Calculated properties

When thermal ALD of Ir on Ir(111) from Ir(CH2CHCHCH2)Cp, then HI, then H2 (doses: 10 Pa for 2 s then 100 Pa for 10 s then 100 Pa for 10 s, with 5 s purges) is calculated with a mean-field microkinetic model on optB88-vdW//rev-vdW-DF2 (worse than guessing on published processes) (remark: this model missed its lab check; the model has no sink for the precursor's carbon, so any that stays limits growth; self-limited growth, with solid C favoured), the net Ir growth per cycle (400 °C) is 1.4 atoms/nm².